Simulation summary

Calculations on Cd<sub>2</sub>GeSiP<sub>4</sub> (I-4) (temperature: 900, bands: hse06, carriers: holes, doping: 19) with derived from AMSET without the carriers' screening of phonons (r2SCAN's bands fitted to HSE06's, with spin-orbit coupling), and from the phonons' Boltzmann equation (r2SCAN) yield a dimensionless figure of merit at 900 K, optimized over hole concentration, with the phonon thermal conductivity scaled from 300 K of 0.59.
Calculations on TiGeO<sub>4</sub> (Cmmm) with derived from AMSET without the carriers' screening of phonons (r2SCAN's bands fitted to HSE06's, with spin-orbit coupling), and from the phonons' Boltzmann equation (r2SCAN) yield a dimensionless figure of merit at 900 K, optimized over hole concentration, with the phonon thermal conductivity scaled from 300 K of 0.0408.
Calculations on Cu2MgSnTe4 (I-42m) with derived from AMSET without the carriers' screening of phonons (r2SCAN's bands fitted to HSE06's, with spin-orbit coupling), and from the phonons' Boltzmann equation (r2SCAN+rVV10) yield a dimensionless figure of merit at 900 K, optimized over hole concentration, with the phonon thermal conductivity scaled from 300 K of 1.23.
Calculations on MgBeGe<sub>2</sub>As<sub>4</sub> (I-4) with derived from AMSET without the carriers' screening of phonons (r2SCAN's bands fitted to HSE06's, with spin-orbit coupling), and from the phonons' Boltzmann equation (r2SCAN) yield a dimensionless figure of merit at 900 K, optimized over hole concentration, with the phonon thermal conductivity scaled from 300 K of 0.487.
Calculations on Sr<sub>3</sub>Sn<sub>2</sub>O<sub>7</sub> (Cmc2<sub>1</sub>) with derived from AMSET without the carriers' screening of phonons (r2SCAN's bands fitted to HSE06's, with spin-orbit coupling), and from the phonons' Boltzmann equation (r2SCAN) yield a dimensionless figure of merit at 900 K, optimized over hole concentration, with the phonon thermal conductivity scaled from 300 K of 0.080.
With derived from AMSET without the carriers' screening of phonons (r2SCAN's bands fitted to HSE06's, with spin-orbit coupling), and from the phonons' Boltzmann equation (r2SCAN), we obtain for Na<sub>2</sub>MgGeO<sub>4</sub> (Pc) a dimensionless figure of merit at 900 K, optimized over hole concentration, with the phonon thermal conductivity scaled from 300 K of 0.0186.
With derived from AMSET without the carriers' screening of phonons (r2SCAN's bands fitted to HSE06's, with spin-orbit coupling), and from the phonons' Boltzmann equation (r2SCAN), we obtain for Mg<sub>2</sub>GeSe<sub>4</sub> (Pnma) a dimensionless figure of merit at 900 K, optimized over hole concentration, with the phonon thermal conductivity scaled from 300 K of 0.293.
Calculations on Sr<sub>4</sub>PdO<sub>6</sub> (R-3c) with derived from AMSET without the carriers' screening of phonons (r2SCAN's bands fitted to HSE06's, with spin-orbit coupling), and from the phonons' Boltzmann equation (r2SCAN) yield a dimensionless figure of merit at 900 K, optimized over hole concentration, with the phonon thermal conductivity scaled from 300 K of 0.074.
With derived from AMSET without the carriers' screening of phonons (r2SCAN's bands fitted to HSE06's, with spin-orbit coupling), and from the phonons' Boltzmann equation (r2SCAN+rVV10), we obtain for Na3TeF (Pm-3m) a dimensionless figure of merit at 900 K, optimized over hole concentration, with the phonon thermal conductivity scaled from 300 K of 1.20.
With derived from AMSET without the carriers' screening of phonons (r2SCAN's bands fitted to HSE06's, with spin-orbit coupling), and from the phonons' Boltzmann equation (r2SCAN+rVV10), we obtain for HfGeO<sub>4</sub> (I4<sub>1</sub>/a) a dimensionless figure of merit at 900 K, optimized over hole concentration, with the phonon thermal conductivity scaled from 300 K of 0.1.
With derived from AMSET without the carriers' screening of phonons (r2SCAN's bands fitted to HSE06's, with spin-orbit coupling), and from the phonons' Boltzmann equation (r2SCAN), we obtain for Mg3ZnTe4 (P-43m) a dimensionless figure of merit at 900 K, optimized over hole concentration, with the phonon thermal conductivity scaled from 300 K of 0.285.
Calculations on HgBe2Se3 (Cc) with derived from AMSET without the carriers' screening of phonons (r2SCAN's bands fitted to HSE06's, with spin-orbit coupling), and from the phonons' Boltzmann equation (r2SCAN) yield a dimensionless figure of merit at 900 K, optimized over hole concentration, with the phonon thermal conductivity scaled from 300 K of 0.567.